| compound | symmetry | case | theory | result |
|---|---|---|---|---|
| rutile WO2 | P42/mnm | (001) surface, 4.1 Å film | GGA-PBE | mean distance to the nearest neighbour 1.958 Å; distance between the film's outermost nuclei 2.560 Å; shortest distance between two atoms 1.953 Å |
| NaCl-type baria | - | (1 1 0) slab, thickness t = 9.8 Å | GGA-PBEsol | mean distance to the nearest neighbour 2.614 Å; distance between the film's outermost nuclei 7.669 Å; shortest distance between two atoms 2.553 Å |
| iron monoaluminide | - | (110) thin film, thickness ~8 Å, Ti replacing the outermost Al atoms | GGA-PBE | mean distance to the nearest neighbour 2.492 Å; height between the outermost atoms 6.215 Å; distance from a replaced site to the nearest atom of the rest of the film 2.486 Å |
| β-InSe | P63/mmc | sheet, 1 layer | r2SCAN+D3(BJ) | mean distance to the nearest neighbour 2.644 Å; height between the outermost atoms 5.329 Å; lattice constant a 4.015 Å |
| trigonal Pb2SSe | P3m1, no. 156 | (11-20) slab, thickness t = 5.0 Å | GGA-PBEsol | mean distance to the nearest neighbour 2.731 Å; distance between the film's outermost nuclei 2.644 Å; shortest distance between two atoms 2.701 Å |
| SnGeSb2Te5 | Cm | (010) surface, 9.3 Å film | GGA-PBE | mean distance to the nearest neighbour 2.884 Å; distance between the film's outermost nuclei 6.879 Å; shortest distance between two atoms 2.723 Å |
| trigonal hafnium(IV) telluride | P-3m1, no. 164 | atomically thin sheet, 1 monolayer | PBE+D3(BJ) | mean distance to the nearest neighbour 2.880 Å; height between the outermost atoms 3.583 Å; lattice constant a 3.905 Å |
| rhombohedral CrMn3O8 | R-3m, no. 166 | atomically thin sheet, 1 monolayer | PBE+D3(BJ) | mean distance to the nearest neighbour 1.916 Å; height between the outermost atoms 1.923 Å; lattice constant a 5.757 Å |
| BiSbSe3 | Cc | (010) surface, 7.5 Å film | GGA-PBEsol | mean distance to the nearest neighbour 2.650 Å; distance between the film's outermost nuclei 7.422 Å; shortest distance between two atoms 2.598 Å |
| orthorhombic CoCuSi2 | Pmn2_1, no. 31 | (0 1 0) slab, thickness t = 10.4 Å | GGA-PBE | mean distance to the nearest neighbour 2.311 Å; distance between the film's outermost nuclei 9.189 Å; shortest distance between two atoms 2.248 Å |
| L1₀-ordered AuAg | - | (1 1 0) slab, thickness t = 8.2 Å | GGA-PBE | mean distance to the nearest neighbour 2.878 Å; distance between the film's outermost nuclei 6.213 Å; shortest distance between two atoms 2.848 Å |
| O1-NiO2 | P-3m1 | sheet, 2 layers | PBE+D3(BJ) | mean distance to the nearest neighbour 1.880 Å; height between the outermost atoms 6.349 Å; mean spacing of the layers 4.455 Å |
| monoclinic PtPdSe4 | P2_1/c, no. 14 | (0 1 0) slab, thickness t = 8.9 Å | GGA-PBEsol | mean distance to the nearest neighbour 2.383 Å; distance between the film's outermost nuclei 7.736 Å; shortest distance between two atoms 2.364 Å |
| SrGaAl | P-6m2 | (11-20) surface, 4.4 Å film | GGA-PBEsol | mean distance to the nearest neighbour 2.716 Å; distance between the film's outermost nuclei 2.392 Å; shortest distance between two atoms 2.427 Å |
| chalcopyrite ZnSiP2 | I-42d | (110) surface, 5.7 Å film | r²SCAN | mean distance to the nearest neighbour 2.225 Å; distance between the film's outermost nuclei 4.459 Å; shortest distance between two atoms 2.129 Å |
| elemental ruthenium | - | (0001) thin film, thickness ~11 Å, Mo replacing the outermost Ru atoms | GGA-PBE | mean distance to the nearest neighbour 2.665 Å; height between the outermost atoms 8.649 Å; distance from a replaced site to the nearest atom of the rest of the film 2.660 Å |
| tetragonal Mg2SnSiN4 | I-4, no. 82 | (1 0 0) slab, thickness t = 7.1 Å | GGA-PBEsol | mean distance to the nearest neighbour 1.855 Å; distance between the film's outermost nuclei 6.356 Å; shortest distance between two atoms 1.710 Å |
| WC-type molybdenum monophosphide | - | (11-20) slab, thickness t = 8.0 Å | GGA-PBEsol | mean distance to the nearest neighbour 2.401 Å; distance between the film's outermost nuclei 6.658 Å; shortest distance between two atoms 2.370 Å |
| rhombohedral HfNbCN | R3m, no. 160 | (11-20) slab, thickness t = 4.8 Å | GGA-PBE | mean distance to the nearest neighbour 2.157 Å; distance between the film's outermost nuclei 3.253 Å; shortest distance between two atoms 2.124 Å |
| O3-sodium cobalt oxide | R-3m, no. 166 | (11-20) slab, thickness t = 10.1 Å | r²SCAN | mean distance to the nearest neighbour 1.982 Å; distance between the film's outermost nuclei 9.273 Å; shortest distance between two atoms 1.819 Å |
| Ga4TeSe2S | P2/m | sheet, 2 layers | PBE+D3(BJ) | mean distance to the nearest neighbour 2.461 Å; height between the outermost atoms 13.05 Å; mean spacing of the layers 7.851 Å |
| rock-salt NbC | Fm-3m | (001) surface, 13.4 Å film | GGA-PBE | mean distance to the nearest neighbour 2.185 Å; distance between the film's outermost nuclei 11.31 Å; shortest distance between two atoms 2.077 Å |
| cubic FeCo2Si | Fm-3m, no. 225 | (1 1 0) slab, thickness t = 3.9 Å | GGA-PBEsol | mean distance to the nearest neighbour 2.356 Å; distance between the film's outermost nuclei 2.165 Å; shortest distance between two atoms 2.353 Å |
| orthorhombic ZrTiSi4 | F222, no. 22 | (1 1 0) slab, thickness t = 4.3 Å | GGA-PBE | mean distance to the nearest neighbour 2.477 Å; distance between the film's outermost nuclei 3.066 Å; shortest distance between two atoms 2.399 Å |
| rock salt zirconium(III) nitride | - | (0 0 1) slab, thickness t = 13.8 Å | GGA-PBE | mean distance to the nearest neighbour 2.244 Å; distance between the film's outermost nuclei 11.61 Å; shortest distance between two atoms 2.145 Å |
| IrS2 | Pa-3 | (001) surface, 5.7 Å film | GGA-PBEsol | mean distance to the nearest neighbour 2.294 Å; distance between the film's outermost nuclei 4.131 Å; shortest distance between two atoms 2.283 Å |
| orthorhombic In2PAs | Pmn2_1, no. 31 | (1 0 0) slab, thickness t = 8.6 Å | GGA-PBE | mean distance to the nearest neighbour 2.580 Å; distance between the film's outermost nuclei 7.105 Å; shortest distance between two atoms 2.546 Å |
| tetragonal dicobalt boride | I4/mcm, no. 140 | (1 0 1) slab, thickness t = 7.9 Å | GGA-PBEsol | mean distance to the nearest neighbour 2.050 Å; distance between the film's outermost nuclei 6.721 Å; shortest distance between two atoms 2.012 Å |
| trigonal CdZnTe2 | P3m1, no. 156 | (11-20) slab, thickness t = 9.0 Å | GGA-PBE | mean distance to the nearest neighbour 2.676 Å; distance between the film's outermost nuclei 7.456 Å; shortest distance between two atoms 2.600 Å |
| trigonal MgCdSe2 | P3m1, no. 156 | (11-20) slab, thickness t = 6.5 Å | GGA-PBE | mean distance to the nearest neighbour 2.568 Å; distance between the film's outermost nuclei 4.707 Å; shortest distance between two atoms 2.521 Å |
| MnP-type palladium monosilicide | Pnma, no. 62 | (0 0 1) slab, thickness t = 9.3 Å | GGA-PBE | mean distance to the nearest neighbour 2.444 Å; distance between the film's outermost nuclei 8.214 Å; shortest distance between two atoms 2.419 Å |
| monoclinic AgPt3Au2 | C2, no. 5 | (1 0 0) slab, thickness t = 7.0 Å | r²SCAN | mean distance to the nearest neighbour 2.756 Å; distance between the film's outermost nuclei 4.953 Å; shortest distance between two atoms 2.673 Å |